Computed values

## silicon dangling bond with back bonds to two oxygen atoms and one silicon atom near the interface of SiO2 with Si0.75Ge0.25(110) strained to match the silicon lattice, 1.4 Å into the amorphous SiO2 from interface 1, total charge 0, reaction: Si• + H2S → Si-SH + H
hybrid DFT (HSE06) results
remark: one path at one site in one model; the bonds that change differ from those named; the released atom ends up bonded, not free; an end point may not be fully relaxed; more than one step, with one saddle converged; not checked against measurements
transition-state energy relative to the isolated neutral dangling bond and gas-phase H2S: 1.06 eV